Calculated properties

Zr₃V (space group Cmcm) | PET-OMat-S (machine-learned potential) | shear modulus (Hill average) 23.77 GPa | Young's modulus (Hill average) 65.51 GPa | Poisson's ratio (Hill average) 0.378 | longitudinal speed of sound in a polycrystal 4.338 km/s | transverse speed of sound in a polycrystal 1.923 km/s | elastic Debye temperature 234.3 K
Ca₃ScNP₂ (space group Immm) | MACE-MPA-0+D3(BJ) (machine-learned potential) | shear modulus (Hill average) 51.75 GPa | Young's modulus (Hill average) 126.8 GPa | Poisson's ratio (Hill average) 0.225 | longitudinal speed of sound in a polycrystal 7.132 km/s | transverse speed of sound in a polycrystal 4.248 km/s | elastic Debye temperature 516.3 K